reduced-density amorphous InGaZnO4 (ρ = 5.53 g cm⁻³), In atom (bonded to 6 O at 2.06 to 2.46 Å), defect-free quenched configuration #2 | r2SCAN with semicore states (remark: such values missed their lab check, which had only other elements; a learned potential made the glass; the sign means little, as η is near 1) | ¹¹⁵In quadrupolar coupling constant C_Q: 247 MHz